First-principles data

When Sb substituting for Pb in PbBrI (space group Pnma) (1 in 8) is calculated with DFT (r2SCAN), the lattice parameter along the a axis is 9.175 Å, the lattice parameter b is 4.460 Å, the lattice constant c is 10.88 Å, the mean dopant–neighbour distance over the 8 closest atoms is 3.401 Å and the lattice volume change on a per-atom basis is 3.023 %. We ran DFT (r2SCAN) on HfSeTe (space group F4̄3m) and found that its volume is 29.4 Å³/atom.